Relaxed structures from a DFT study of these cases:
- an O vacancy with added H near the interface of amorphous SiO2 on β-Ga2O3(-201)
- an O vacancy near the interface of amorphous SiO2 on β-Ga2O3(-201)

They can include metastable forms and reference structures, such as a clean host or a free molecule. Learned potentials proposed many of the starting structures, and made any amorphous part.

A periodic cell (Ga60HO155Si33, charge +3), relaxed in r2SCAN:
249
Lattice="10.5862 0 0 0.3246 10.5813 0 0 0 27.0751" pbc="T T T"
Ga 4.114 6.83 0.336
Ga 8.027 0.58 0.357
Ga 10.31 2.864 0.579
Ga 1.796 4.748 0.642
O 9.819 1.085 0.809
O 3.545 5.149 0.852
O 5.856 7.157 0.884
O 8.091 9.377 0.864
O 8.995 6.488 0.982
O 1.453 3.029 1.122
O 2.077 0.327 1.214
O 10.78 8.865 1.225
Ga 6.415 8.825 1.261
O 6.987 1.62 1.406
O 6.339 4.46 1.43
O 3.056 7.998 1.382
O 4.149 2.367 1.452
O 9.125 3.819 1.545
O 5.172 10.095 1.481
O 0.881 5.954 1.661
Ga 0.198 0.073 2.24
Ga 4.601 4.074 2.182
Ga 9.073 8.457 2.241
Ga 5.353 1.196 2.292
Ga 7.49 3.224 2.263
Ga 6.635 6.089 2.291
Ga 2.511 2.089 2.387
Ga 1.488 7.539 2.392
Ga 3.56 9.601 2.375
Ga 9.74 5.433 2.459
O 7.25 7.983 2.944
O 9.573 10.043 3.238
O 0.836 1.502 3.311
O 1.741 9.303 3.3
O 3.536 0.725 3.427
O 5.831 2.858 3.42
O 3.036 3.654 3.407
O 8.015 5.3 3.408
O 5.132 5.662 3.368
O 10.093 7.272 3.37
O 6.393 0.102 3.625
O 8.562 2.285 3.66
O 0.152 4.387 3.727
O 4.566 8.545 3.661
O 2.338 6.541 3.779
Ga 8.075 0.594 4.113
Ga 10.274 2.674 4.151
Ga 1.878 4.809 4.171
Ga 4.078 6.866 4.19
Ga 6.242 9.027 4.197
Ga 5.677 3.045 5.21
Ga 7.862 5.186 5.235
Ga 10.013 7.28 5.225
Ga 1.611 9.398 5.169
Ga 3.491 0.91 5.254
O 3.268 9.832 5.842
O 5.153 1.397 5.882
O 7.345 3.539 5.87
O 9.524 5.637 5.907
O 1.079 7.767 5.859
O 7.969 0.678 6.015
O 6.679 6.387 5.983
O 8.821 8.479 5.961
O 6.095 9.145 6.039
O 0.465 10.58 6.006
O 2.338 2.105 6.059
O 10.175 2.784 6.051
O 4.537 4.206 6.075
O 1.739 4.891 6.062
O 3.921 7.01 6.058
Ga 0.787 1.519 7.028
Ga 8.403 2.419 7.001
Ga 2.965 3.636 7.035
Ga 5.145 5.775 7.002
Ga 2.154 6.65 7.007
Ga 7.301 7.894 7.02
Ga 4.308 8.781 7.044
Ga 9.482 9.996 6.975
Ga 6.185 0.311 7.053
Ga 10.594 4.519 7.07
O 9.587 1.18 8.049
O 3.351 5.383 8.034
O 5.538 7.536 8.022
O 7.705 9.634 8.039
O 6.882 1.822 8.131
O 1.209 3.287 8.136
O 0.644 6.048 8.141
O 2.78 8.16 8.109
O 4.945 10.311 8.111
O 9.049 3.9 8.164
O 1.763 0.485 8.343
O 6.177 4.746 8.298
O 8.328 6.834 8.299
O 10.465 8.95 8.292
O 3.962 2.604 8.392
Ga 5.68 3.045 8.749
Ga 7.885 5.143 8.822
Ga 10.036 7.248 8.813
Ga 1.596 9.366 8.813
Ga 3.462 0.906 8.946
Ga 3.131 5.534 9.818
Ga 5.347 7.737 9.824
Ga 9.436 1.323 9.856
Ga 7.523 9.752 9.87
Ga 1.123 3.365 9.981
O 4.842 6.01 10.344
O 7.051 8.06 10.443
O 9.178 10.284 10.468
O 0.446 1.793 10.623
O 6.013 0.273 10.732
O 5.886 3.255 10.681
O 2.768 3.908 10.653
H 6.534 3.999 10.729
O 7.832 5.172 10.736
O 2.143 6.785 10.739
O 9.91 7.284 10.713
O 4.279 8.902 10.698
O 1.39 9.427 10.687
O 3.189 1.119 10.791
O 10.578 4.591 10.876
O 8.373 2.323 11.244
Ga 8.046 6.974 11.614
Ga 10.282 9.155 11.584
Ga 0.651 6.195 11.665
Ga 2.77 8.37 11.695
Ga 6.52 1.711 11.764
Ga 9.024 4.16 11.798
Ga 1.552 0.653 11.879
Ga 4.718 10.449 11.912
Ga 3.545 2.833 12.096
Ga 5.009 5.671 12.092
O 8.743 8.597 12.514
O 10.451 0.147 12.657
O 4.89 1.672 12.662
O 6.437 6.525 12.731
O 3.027 9.958 12.705
Ga 9.214 1.425 12.849
O 0.819 7.849 12.842
O 3.848 7.103 12.903
O 1.953 2.291 12.96
O 8.905 5.868 13.049
O 4.147 4.428 13.102
O 1.468 5.179 13.059
O 5.783 9.45 13.227
O 7.547 0.804 13.278
O 9.692 3.15 13.297
Ga 7.584 9.56 13.501
Ga 0.863 3.555 13.74
Ga 3.019 5.791 13.914
Ga 5.541 7.756 13.879
Si 8.447 6.562 14.508
Si 0.603 7.895 14.463
O 7.425 7.862 14.609
O 0.886 9.389 14.961
O 1.719 6.837 15.086
O 9.84 7.219 15.053
O 4.645 7.313 15.384
O 0.72 4.199 15.465
O 7.877 5.336 15.487
O 9.21 0.381 15.634
O 7.641 2.608 15.752
O 3.098 5.152 15.905
Si 1.438 5.491 16.053
Si 0.465 10.452 16.103
Si 7.197 4.084 16.233
O 5.583 4.156 16.217
O 1.08 1.189 16.301
Si 8.062 1.188 16.463
O 3.227 2.753 16.59
Si 4.059 4.109 16.781
Si 4.665 8.077 16.785
O 6.776 0.311 16.89
O 3.741 9.424 16.877
O 6.208 8.474 17.149
Si 2.007 2.008 17.379
O 0.78 6.025 17.379
O 0.467 9.579 17.441
O 8.831 1.644 17.809
O 7.759 4.109 17.914
O 4.032 7.146 17.963
Si 6.622 9.773 18.018
O 1.16 3.02 18.33
O 4.104 4.587 18.324
O 2.793 1.028 18.364
Si 3.661 10.104 18.37
O 8.972 6.3 18.605
O 6.246 6.127 18.695
Si 10.604 6.315 18.78
O 5.239 10.143 18.834
Si 8.29 2.706 18.864
Si 4.625 6.015 18.937
Si 7.659 5.494 19.028
Si 0.87 9.248 18.975
O 7.878 9.502 19.008
O 2.47 9.351 19.199
O 0.463 7.732 19.32
O 6.896 2.28 19.525
Si 0.516 3.543 19.741
O 9.533 3.09 19.767
O 0.49 5.156 19.767
O 10.433 10.194 19.811
Si 8.894 9.839 20.253
O 7.657 4.858 20.475
O 4.188 6.202 20.453
O 7.986 0.538 21.019
Si 6.786 1.597 21.035
O 1.232 3.092 21.081
O 5.349 0.918 21.213
O 9.007 8.609 21.288
O 3.204 10.335 21.685
Si 7.134 4.382 21.976
Si 4.253 5.687 22.012
Si 4.014 0.866 22.138
O 3.429 2.355 22.128
O 7.181 2.77 22.061
O 5.584 4.771 22.112
Si 2.22 3.383 22.346
O 2.892 4.856 22.308
O 0.81 8.837 22.502
Si 9.752 8.713 22.745
Si 2.09 9.816 22.814
O 8.166 5.043 22.997
O 4.435 6.924 23.012
O 1.126 0.623 23.31
O 9.207 10.079 23.439
O 9.246 7.406 23.548
O 4.487 0.553 23.644
O 1.39 3.135 23.731
O 3.023 9.227 23.988
Si 8.218 6.255 24.087
O 6.687 6.658 24.305
Si 0.854 1.755 24.408
Si 5.186 7.228 24.445
Si 4.359 9.938 24.621
O 9.86 1.64 24.746
O 5.491 8.814 24.667
Si 8.955 0.259 24.867
O 8.757 5.726 25.496
O 4.236 6.711 25.618
O 7.639 0.7 25.657
O 1.596 1.455 25.832
O 9.931 9.686 25.829
O 4.046 10.541 26.089
O 0.23 7.215 26.243
O 1.8 9.379 26.312
Si 2.226 0.188 26.649
Si 0.365 8.766 26.639
O 0.162 4.607 26.658
Si 9.802 6.003 26.681

A periodic cell (Ga60HO155Si33, charge +2, net moment 1 μB), relaxed in r2SCAN:
249
Lattice="10.5862 0 0 0.3246 10.5813 0 0 0 27.0751" pbc="T T T"
Ga 4.113 6.838 0.341
Ga 8.023 0.584 0.36
Ga 10.306 2.868 0.588
Ga 1.796 4.751 0.645
O 9.818 1.087 0.799
O 3.546 5.151 0.835
O 5.857 7.163 0.879
O 8.086 9.379 0.855
O 8.994 6.497 0.977
O 1.456 3.026 1.106
O 2.075 0.327 1.209
O 10.778 8.87 1.217
Ga 6.412 8.831 1.278
O 6.976 1.63 1.391
O 4.144 2.368 1.444
O 6.334 4.463 1.42
O 3.05 8.005 1.375
O 9.114 3.833 1.527
O 5.165 10.099 1.475
O 0.872 5.968 1.64
Ga 0.196 0.073 2.241
Ga 4.599 4.074 2.18
Ga 9.071 8.458 2.236
Ga 5.348 1.199 2.294
Ga 7.485 3.228 2.263
Ga 6.631 6.09 2.287
Ga 2.509 2.091 2.385
Ga 1.487 7.54 2.397
Ga 3.559 9.602 2.383
Ga 9.735 5.439 2.462
O 7.251 7.984 2.939
O 9.568 10.045 3.224
O 0.832 1.509 3.296
O 1.74 9.304 3.295
O 3.533 0.727 3.423
O 5.826 2.86 3.414
O 3.03 3.66 3.391
O 8.009 5.298 3.4
O 5.125 5.664 3.353
O 10.092 7.274 3.362
O 6.399 0.093 3.603
O 8.567 2.277 3.632
O 4.576 8.536 3.645
O 0.16 4.38 3.7
O 2.345 6.532 3.76
Ga 8.074 0.594 4.116
Ga 10.271 2.675 4.154
Ga 1.877 4.807 4.181
Ga 4.079 6.863 4.198
Ga 6.245 9.027 4.206
Ga 5.665 3.049 5.21
Ga 7.85 5.194 5.235
Ga 10.002 7.29 5.227
Ga 1.603 9.401 5.174
Ga 3.48 0.913 5.258
O 7.342 3.537 5.842
O 1.08 7.761 5.836
O 3.269 9.824 5.823
O 5.149 1.392 5.86
O 9.523 5.636 5.878
O 8.805 8.491 5.943
O 0.128 0.007 5.983
O 7.96 0.683 6.003
O 2.323 2.111 6.044
O 10.165 2.788 6.039
O 6.663 6.399 5.964
O 6.085 9.149 6.037
O 4.518 4.214 6.057
O 1.73 4.893 6.057
O 3.91 7.011 6.055
Ga 0.774 1.523 7.03
Ga 8.391 2.426 7.002
Ga 2.952 3.637 7.041
Ga 5.134 5.777 7.004
Ga 2.142 6.652 7.015
Ga 7.29 7.902 7.023
Ga 9.472 10.006 6.977
Ga 6.174 0.318 7.057
Ga 10.58 4.524 7.071
Ga 4.297 8.784 7.053
O 9.581 1.178 8.035
O 3.339 5.383 8.035
O 5.527 7.535 8.018
O 7.694 9.641 8.037
O 6.865 1.831 8.107
O 1.194 3.287 8.129
O 9.031 3.915 8.134
O 0.627 6.054 8.126
O 2.766 8.164 8.097
O 4.934 10.318 8.1
O 1.764 0.476 8.319
O 6.17 4.743 8.275
O 8.324 6.834 8.271
O 10.468 8.943 8.26
O 3.954 2.601 8.375
Ga 5.669 3.048 8.762
Ga 7.872 5.15 8.829
Ga 10.022 7.255 8.814
Ga 1.586 9.369 8.819
Ga 3.452 0.908 8.951
Ga 3.12 5.517 9.83
Ga 5.342 7.723 9.83
Ga 9.424 1.318 9.858
Ga 7.511 9.764 9.883
Ga 1.091 3.357 9.988
O 4.831 5.998 10.347
O 7.045 8.06 10.428
O 9.192 10.251 10.436
O 0.463 1.756 10.602
O 5.862 3.261 10.68
O 2.747 3.891 10.651
H 6.524 3.993 10.736
O 7.809 5.191 10.728
O 2.122 6.768 10.74
O 9.898 7.283 10.706
O 4.268 8.9 10.68
O 1.383 9.41 10.683
O 6.016 0.291 10.755
O 3.187 1.108 10.789
O 10.533 4.57 10.88
O 8.379 2.295 11.234
Ga 8.037 6.978 11.614
Ga 10.268 9.148 11.588
Ga 0.617 6.175 11.657
Ga 2.767 8.355 11.685
Ga 6.51 1.734 11.822
Ga 8.969 4.141 11.828
Ga 1.539 0.639 11.88
Ga 4.716 10.443 11.912
Ga 3.524 2.812 12.097
Ga 5.053 5.6 12.084
O 8.722 8.594 12.513
O 10.438 0.13 12.659
O 4.859 1.655 12.684
O 6.435 6.522 12.731
O 3.019 9.94 12.699
O 0.805 7.839 12.844
Ga 9.198 1.414 12.861
O 3.851 7.086 12.886
O 1.939 2.271 12.969
O 4.13 4.407 13.108
O 1.435 5.16 13.054
O 8.907 5.883 13.06
O 5.774 9.438 13.224
O 7.54 0.795 13.333
O 9.681 3.13 13.332
Ga 7.577 9.55 13.533
Ga 0.847 3.534 13.751
Ga 2.996 5.774 13.859
Ga 5.516 7.744 13.857
Si 8.448 6.571 14.513
Si 0.605 7.888 14.461
O 7.41 7.849 14.626
O 0.909 9.377 14.974
O 1.724 6.823 15.075
O 9.839 7.232 15.071
O 4.644 7.334 15.389
O 0.744 4.189 15.487
O 7.895 5.337 15.505
O 9.232 0.368 15.667
O 7.657 2.604 15.771
O 3.114 5.159 15.939
Si 1.461 5.488 16.055
Si 0.488 10.439 16.111
Si 7.21 4.083 16.229
O 5.597 4.153 16.232
O 1.104 1.175 16.32
Si 8.077 1.182 16.47
O 3.251 2.747 16.617
Si 4.072 4.113 16.793
Si 4.675 8.085 16.786
O 6.784 0.317 16.908
O 3.754 9.436 16.897
O 6.216 8.478 17.169
Si 2.025 2.004 17.392
O 0.801 6.04 17.381
O 0.493 9.568 17.454
O 8.837 1.638 17.827
O 7.772 4.112 17.925
O 4.046 7.154 17.972
Si 6.631 9.778 18.029
O 1.169 3.014 18.341
O 4.131 4.585 18.342
O 2.8 1.029 18.395
Si 3.675 10.108 18.39
O 8.988 6.305 18.61
O 6.264 6.137 18.706
Si 10.622 6.318 18.776
Si 8.296 2.711 18.867
Si 4.642 6.021 18.938
O 5.253 10.149 18.856
Si 7.676 5.497 19.027
Si 0.889 9.242 18.986
O 7.89 9.505 19.019
O 2.489 9.346 19.221
O 0.478 7.729 19.34
O 6.903 2.291 19.538
Si 0.521 3.545 19.742
O 9.538 3.094 19.775
O 0.501 5.157 19.767
O 10.452 10.192 19.821
Si 8.911 9.845 20.255
O 7.672 4.869 20.48
O 4.205 6.211 20.456
O 8.008 0.548 21.022
Si 6.806 1.604 21.043
O 1.229 3.101 21.091
O 5.374 0.917 21.235
O 9.015 8.617 21.294
O 3.221 10.339 21.686
Si 7.149 4.39 21.976
Si 4.267 5.691 22.01
Si 4.026 0.875 22.139
O 3.441 2.364 22.106
O 7.199 2.777 22.07
O 5.597 4.773 22.116
Si 2.231 3.388 22.342
O 2.905 4.861 22.307
O 0.82 8.842 22.503
Si 9.761 8.722 22.748
Si 2.101 9.823 22.811
O 8.177 5.053 23.001
O 4.445 6.927 23.011
O 1.136 0.632 23.297
O 9.218 10.089 23.438
O 9.255 7.415 23.552
O 4.476 0.578 23.656
O 1.413 3.138 23.733
O 3.031 9.232 23.985
Si 8.228 6.264 24.091
O 6.696 6.666 24.305
Si 0.871 1.757 24.406
Si 5.197 7.24 24.443
O 5.507 8.829 24.637
Si 4.365 9.945 24.62
O 9.877 1.644 24.743
Si 8.966 0.267 24.869
O 8.763 5.731 25.498
O 4.245 6.739 25.618
O 7.65 0.712 25.653
O 1.619 1.449 25.82
O 9.937 9.688 25.823
O 4.056 10.527 26.094
O 0.231 7.22 26.233
O 1.802 9.38 26.301
Si 0.368 8.768 26.637
Si 2.234 0.182 26.651
O 0.166 4.61 26.651
Si 9.81 6.007 26.686

A periodic cell (Ga60HO155Si33, charge +1), relaxed in r2SCAN:
249
Lattice="10.5862 0 0 0.3246 10.5813 0 0 0 27.0751" pbc="T T T"
Ga 7.996 0.59 0.349
Ga 4.096 6.823 0.348
Ga 10.275 2.893 0.609
Ga 1.77 4.762 0.68
O 9.777 1.117 0.823
O 3.514 5.158 0.899
O 5.828 7.169 0.908
O 8.057 9.392 0.872
O 8.989 6.56 1.044
O 2.047 0.356 1.217
O 1.417 3.046 1.153
O 10.772 8.898 1.241
Ga 6.384 8.84 1.284
O 6.945 1.638 1.388
O 6.302 4.48 1.446
O 3.026 8.007 1.374
O 4.111 2.379 1.461
O 9.08 3.867 1.546
O 5.131 10.106 1.472
O 0.838 5.984 1.666
Ga 4.569 4.079 2.212
Ga 9.046 8.447 2.235
Ga 0.158 0.084 2.254
Ga 5.317 1.205 2.297
Ga 7.453 3.235 2.266
Ga 6.595 6.105 2.322
Ga 2.478 2.092 2.406
Ga 1.47 7.551 2.419
Ga 3.528 9.608 2.386
Ga 9.704 5.459 2.513
O 7.218 7.996 2.958
O 9.533 10.046 3.236
O 0.797 1.51 3.32
O 1.717 9.312 3.312
O 3.501 0.729 3.435
O 5.793 2.866 3.424
O 3.005 3.655 3.427
O 7.974 5.318 3.43
O 5.099 5.668 3.396
O 10.068 7.288 3.396
O 6.359 0.1 3.609
O 8.532 2.283 3.633
O 0.136 4.385 3.721
O 4.543 8.539 3.653
O 2.324 6.534 3.774
Ga 8.036 0.599 4.116
Ga 10.233 2.682 4.164
Ga 1.854 4.814 4.205
Ga 4.052 6.873 4.237
Ga 6.209 9.034 4.221
Ga 5.605 3.078 5.217
Ga 1.566 9.408 5.194
Ga 3.435 0.924 5.272
Ga 7.783 5.22 5.264
Ga 9.956 7.307 5.255
O 7.29 3.548 5.843
O 3.229 9.837 5.841
O 5.108 1.413 5.859
O 9.466 5.647 5.885
O 1.037 7.77 5.853
O 0.077 0.021 5.989
O 7.909 0.695 6.006
O 2.272 2.131 6.038
O 10.107 2.803 6.045
O 6.592 6.418 5.984
O 8.745 8.496 5.964
O 6.035 9.162 6.05
O 4.465 4.246 6.068
O 1.684 4.913 6.074
O 3.857 7.032 6.086
Ga 0.724 1.545 7.026
Ga 8.334 2.446 7.008
Ga 9.411 10.021 6.977
Ga 6.122 0.328 7.057
Ga 2.898 3.67 7.052
Ga 10.517 4.543 7.079
Ga 5.064 5.805 7.061
Ga 2.095 6.662 7.065
Ga 7.212 7.911 7.058
Ga 4.248 8.793 7.101
O 9.518 1.204 8.043
O 7.634 9.65 8.049
O 6.818 1.838 8.119
O 1.136 3.301 8.111
O 8.966 3.926 8.147
O 3.287 5.4 8.087
O 0.547 6.078 8.11
O 5.465 7.549 8.073
O 2.693 8.199 8.098
O 4.879 10.354 8.081
O 1.702 0.505 8.319
O 3.899 2.61 8.335
O 6.131 4.734 8.265
O 8.25 6.831 8.28
O 10.401 8.972 8.252
Ga 5.609 3.049 8.743
Ga 9.946 7.282 8.788
Ga 1.517 9.397 8.812
Ga 3.399 0.928 8.931
Ga 7.806 5.152 8.876
Ga 9.354 1.335 9.861
Ga 3.233 5.533 9.943
Ga 5.264 7.594 9.95
Ga 7.435 9.745 9.893
Ga 1.05 3.399 9.958
O 9.108 10.29 10.437
O 4.888 5.915 10.49
O 6.97 8.062 10.46
O 0.377 1.815 10.588
O 5.651 3.274 10.65
O 2.688 3.9 10.635
O 4.215 8.938 10.624
O 5.947 0.335 10.695
H 5.703 4.266 10.693
O 7.792 5.226 10.747
O 2.101 6.798 10.704
O 9.848 7.342 10.658
O 1.307 9.466 10.665
O 3.151 1.165 10.755
O 10.458 4.616 10.754
O 8.281 2.34 11.238
Ga 0.543 6.237 11.534
Ga 2.703 8.433 11.65
Ga 10.204 9.168 11.588
Ga 7.905 6.968 11.65
Ga 6.471 1.739 11.771
Ga 8.959 4.177 11.768
Ga 1.474 0.704 11.86
Ga 4.664 10.463 11.87
Ga 3.505 2.832 12.008
O 8.644 8.619 12.454
O 10.379 0.174 12.642
O 2.964 10.05 12.649
O 4.849 1.708 12.669
O 6.274 6.433 12.777
O 0.746 7.879 12.797
Ga 9.136 1.433 12.897
O 1.906 2.312 12.9
O 1.314 5.172 12.889
O 8.865 5.923 13.004
O 3.625 7.394 12.952
O 4.031 4.424 13.142
O 5.719 9.434 13.153
O 7.478 0.778 13.266
O 9.649 3.17 13.262
Ga 5.856 4.715 13.264
Ga 2.903 5.859 13.465
Ga 7.508 9.523 13.534
Ga 0.837 3.564 13.703
Ga 5.314 7.739 13.733
Si 0.636 7.869 14.431
Si 8.449 6.627 14.487
O 7.42 7.904 14.574
O 1.745 6.745 14.959
O 9.854 7.248 15.023
O 0.939 9.351 14.968
Si 6.956 4.021 15.305
O 0.862 4.169 15.409
O 7.896 5.356 15.4
O 4.784 7.234 15.389
O 9.274 0.412 15.603
O 7.645 2.582 15.583
Si 1.52 5.48 16.048
O 5.569 4.141 16.135
Si 0.515 10.446 16.085
O 1.165 1.164 16.245
O 3.111 5.23 16.233
Si 8.116 1.25 16.423
O 3.312 2.75 16.575
Si 4.816 7.985 16.791
O 6.864 0.321 16.872
Si 4.11 4.119 16.858
O 3.855 9.319 16.87
O 6.344 8.452 17.152
Si 2.096 1.979 17.325
O 0.667 6.041 17.267
O 0.528 9.608 17.451
O 8.905 1.729 17.732
O 4.23 7.078 18.013
Si 6.727 9.772 17.997
O 8.062 4.159 18.204
O 2.896 0.979 18.278
O 1.252 2.961 18.304
Si 3.765 10.059 18.327
O 4.344 4.488 18.42
Si 10.642 6.311 18.744
O 9.027 6.467 18.778
O 5.337 10.129 18.809
Si 8.434 2.739 18.893
O 6.397 6.117 18.931
Si 4.792 5.951 19.014
Si 0.968 9.22 18.966
O 7.976 9.525 19.004
Si 7.83 5.458 19.169
O 2.568 9.357 19.192
O 0.668 7.677 19.287
O 7.057 2.203 19.556
Si 0.608 3.472 19.718
O 0.507 5.082 19.669
O 10.519 10.124 19.846
O 9.705 2.846 19.878
Si 8.968 9.799 20.272
O 4.227 6.149 20.503
O 7.872 4.92 20.687
Si 6.878 1.558 21.045
O 1.443 3.114 21.029
O 8.027 0.438 21.114
O 5.398 0.935 21.204
O 9.083 8.546 21.292
O 3.252 10.328 21.724
O 7.233 2.721 22.106
Si 7.23 4.34 22.064
Si 4.34 5.667 22.057
Si 4.102 0.828 22.167
O 5.678 4.766 22.182
O 3.498 2.304 22.309
Si 2.303 3.368 22.376
O 2.995 4.828 22.417
O 0.861 8.803 22.545
Si 9.8 8.645 22.753
Si 2.134 9.798 22.837
O 4.488 6.927 23.051
O 8.191 4.906 23.219
O 1.154 0.592 23.349
O 9.224 9.986 23.475
O 4.644 0.416 23.631
O 9.311 7.323 23.553
O 1.359 3.13 23.699
O 3.063 9.211 24.018
Si 8.249 6.229 24.149
O 6.735 6.713 24.305
Si 0.826 1.759 24.389
Si 5.209 7.189 24.503
O 9.826 1.622 24.688
Si 4.386 9.922 24.67
Si 8.943 0.236 24.859
O 5.454 8.758 24.892
O 7.623 0.684 25.642
O 8.725 5.8 25.614
O 4.269 6.575 25.643
O 1.522 1.502 25.852
O 9.928 9.716 25.878
O 3.691 0.072 26.067
O 0.249 7.244 26.283
O 1.805 9.417 26.314
Si 2.199 0.246 26.651
O 0.146 4.637 26.688
Si 0.377 8.798 26.663
Si 9.812 6.051 26.754
